First-principles data

- Li$_2$BaCaSbAs [C2/m]: DFT (PBEsol) (remark: doubtful: it relaxed to a cell whose proportions differ from the given one's by over 8%) static ε$_r$ 25.0
- SrZn$_2$Ag$_3$ [P6/mmm]: HSE06 hybrid DFT theoretical energy band gap 0.00 eV
- PrNiO3 [R-3c]: HSE12s (remark: doubtful: the run may have ended in a false, metastable or unconverged electronic or spin state) theoretical energy band gap 0.00 eV
- La$_3$AsO$_6$ [R-3]: SevenNet-l3i5 (machine-learned potential) bulk modulus B 105 GPa
- MgTe [F-43m], -2% uniaxial strain along [110]: r2SCAN meta-GGA density 3.770 g/cc, mean nearest-neighbour (NN) spacing 2.787 Å, shortest Te–X distance (X in the first shell) 2.787 Å, distance from tellurium to the furthest atom in its first coordination sphere 2.795 Å, mean lateral strain ε$_{lat}$ 0.644 % [experiment: unstrained MgTe (wurtzite, P63mc): density = 3.85 g/cm³]
- ZrCoBi [F-43m]: PBEsol+DMFT maximum long-time d-shell magnetic moment in the paramagnetic phase 0.000 Bohr magnetons, largest instantaneous d-shell magnetic moment 1.352 Bohr magnetons
- HfZrSe2Te2 [P3m1]: PET-OMAD-S (machine-learned potential) (remark: doubtful: it includes the strain energy of another functional's geometry) formation energy -1.09 eV/atom
- Co2LiSn [Fm-3m], on the lattice of Co2FeSn: r2SCAN meta-GGA electronic density of states near the Fermi level (within about 0.2 eV) 0.517 states/eV per atom, Fermi velocity averaged over the Fermi surface 4.447 10⁵ m/s, largest single-site spin moment (m$_{max}$) 0.000 Bohr magnetons